First-principles data

We ran HSE06 hybrid DFT on NH4CdCl3 [Pnma] and found that its calculated E_gap is 5.10 eV.